Simulation summary

| Crystal | Space group | Theory | Surface energy [J/m2] |
|---|---|---|---|
| Ti11O18(120) slab | P1 | r2SCAN meta-GGA | 1.29 |
| Cd6PtO8(100) slab | Fm-3m | r2SCAN meta-GGA | 0.93 |